Computed values

When monoclinic NbFeCa2O6 [No. 14] is calculated with r²SCAN+U, the net magnetic moment is 0.00 μB/atom.
We ran r²SCAN+rVV10 on Ba4PHS2 [Imma] and found that its hole mass (along a) is 0.37 m_e, its hole mass (along b) is 1.0 m_e and its hole mass (along c) is 6.1 m_e.